Computed values

Formula  Space group  Case  Method  Remark  Result
TaMoIrPt intermetallic  Pmmm  -  MACE-MPA-0 (machine-learned potential)  -  heat of formation -0.50 eV atom⁻¹
ZrTiTa₄Mo₆ intermetallic  C2/m  at 2.5 GPa  DFT-r2SCAN  -  D(E) averaged from about 0.4 eV below to about 0.4 eV above EF 0.989 states/eV per atom
Hf3SSe2Te3  P3m1  -  r2SCAN+D3(BJ)  -  volume 27.4 Å³/atom
Ru₂AlGa intermetallic  P4/mmm  -  DFT (LDA)  without LO-TO splitting  highest-frequency Γ mode without LO–TO splitting 342 cm^-1